Simulation summary

formula & space group & method & result \\
\hline
Ca2Mg3Zn & P63/mmc & r²SCAN & interband imaginary permittivity ε″ at 0.5 eV 73; interband imaginary permittivity ε″ at 0.75 eV 65; interband imaginary permittivity ε″ at 1 eV 49; interband imaginary permittivity ε″ at 1.25 eV 32; interband imaginary permittivity ε″ at 1.5 eV 24; interband imaginary permittivity ε″ at 2 eV 9.3 \\
Pu(OH)2Cl & P21/m & r2SCAN+U & ΔE_f -2.19 eV per atom \\